DFT results

| Formula | Case | Functional | Cr-Br internuclear distance [angstrom] |
|---|---|---|---|
| gaseous CrBr⁺ | quintet, cation of: chromium monobromide | ωB97X-D3(BJ) | 2.256 |